Calculated properties

Task: estimate the optB86b-vdW on r²SCAN geometries result for vacancy-assisted Rh migration in titanium carbide (Fm-3m, no. 225) (on C's site, paired with a vacancy of C) (remark: the same calculation in r2SCAN missed its lab check).
Answer: activation energy of diffusion at a fixed vacancy concentration 2.10 eV

Task: estimate the PBEsol on r²SCAN geometries result for vacancy-assisted Mn migration in niobium trialuminide (I4/mmm, no. 139) (on Al's site, paired with a vacancy of Al) (remark: the same calculation in r2SCAN missed its lab check).
Answer: activation energy of diffusion at a fixed vacancy concentration 1.30 eV

Q: What does DFT (r2SCAN) give for K migration by the vacancy mechanism in IrAl (Pm-3m) (on Al's site, paired with a vacancy of Al) (remark: this method missed its lab check; the ideal crystal is unstable in this method; may not be converged with the cell's size; an upper bound)?
A: The activation energy of diffusion at a fixed vacancy concentration is 2.56 eV.

Q: What does RPBE on r²SCAN geometries give for vacancy-assisted Zr migration in hafnium nitride (Fm-3m, no. 225) (on Hf's site, paired with a vacancy of Hf) (remark: the same calculation in r2SCAN missed its lab check)?
A: The activation energy of diffusion at a fixed vacancy concentration is 4.44 eV.

Task: estimate the DFT (r2SCAN) result for Sc migration by the vacancy mechanism in MoSi2 (I4/mmm) (on Mo's site, paired with a vacancy of Mo) (remark: this method missed its lab check; may not be converged with the cell's size; an upper bound).
Answer: activation energy of diffusion at a fixed vacancy concentration 6.10 eV

Task: estimate the DFT (r2SCAN) result for Sn migration by the vacancy mechanism in Nb4N3 (I4/mmm) (on Nb's site, paired with a vacancy of Nb) (remark: this method missed its lab check).
Answer: activation energy of diffusion at a fixed vacancy concentration 3.04 eV

Q: What does PBEsol on r²SCAN geometries give for vacancy-assisted Mn migration in niobium diboride (P6/mmm, no. 191) (on Nb's site, paired with a vacancy of Nb) (remark: the same calculation in r2SCAN missed its lab check; an upper bound)?
A: The activation energy of diffusion at a fixed vacancy concentration is 5.35 eV.

Task: estimate the PBEsol on r²SCAN geometries result for vacancy-assisted Sc migration in trinickel silicide (Pm-3m, no. 221) (starting from Sc on Ni's site and a vacancy of Ni, whose lowest pair has Sc moved to Si's site) (remark: the same calculation in r2SCAN missed its lab check; an upper bound).
Answer: activation energy of diffusion at a fixed vacancy concentration 0.83 eV

Task: estimate the optB86b-vdW on r²SCAN geometries result for Cu migration by the vacancy mechanism in TaN (P-62m) (on Ta's site, paired with a vacancy of Ta) (remark: the same calculation in r2SCAN missed its lab check; may not be converged with the cell's size).
Answer: activation energy of diffusion at a fixed vacancy concentration 3.88 eV

Task: estimate the RPBE on r²SCAN geometries result for vacancy-assisted In migration in Mo3Al (Pm-3n, no. 223) (on Mo's site, paired with a vacancy of Mo) (remark: the same calculation in r2SCAN missed its lab check; an upper bound).
Answer: activation energy of diffusion at a fixed vacancy concentration 2.29 eV

Task: estimate the optB86b-vdW on r²SCAN geometries result for vacancy-assisted La migration in Ru2Al3 (I4/mmm, no. 139) (on Al's site, paired with a vacancy of Al) (remark: the same calculation in r2SCAN missed its lab check).
Answer: activation energy of diffusion at a fixed vacancy concentration 0.95 eV

Task: estimate the optB86b-vdW on r²SCAN geometries result for vacancy-assisted Cu migration in trimolybdenum silicide (Pm-3n, no. 223) (on Mo's site, paired with a vacancy of Mo) (remark: the same calculation in r2SCAN missed its lab check; an upper bound).
Answer: activation energy of diffusion at a fixed vacancy concentration 1.58 eV